First-principles data

Task: estimate the SCAN result for MgY2In (space group Fm-3m).
Answer: N(E) within ~0.2 eV of E_F 0.695 states/eV per atom and average electron speed at the Fermi level 3.164 10⁵ m/s